Calculated properties

tetragonal GaRhTaO6 (space group #102) by r2SCAN => ΔHf -2.0 eV atom⁻¹